With RPBE//rev-vdW-DF2, we obtain for *SiClI → *SiI + *Cl on C54-TiSi$_2$(111) (Si-terminated) (remark: no saddle was found on the path) a forward barrier on the proposed reaction coordinate, measured from the adsorbed reactant of 0.70 eV.

Calculations on the gas-phase reaction TaF5 + H2S → TaF4(SH) + HF with CCSD(T)//PBE0-D3(BJ) (remark: not checked against measurements) yield a reaction enthalpy at 298 K of 67.6 kJ mol⁻¹.